Calculations on F⁺ fragment ion production via e⁻ + FCN → CN + F⁺ + 2e⁻ in the gas phase (parent molecule: cyanogen fluoride) with ωB97M-V//ωB97X-D3(BJ) (remark: unsure, as CCSD(T) disagrees) yield a thermodynamic threshold (T = 0 K) of 22.94 eV.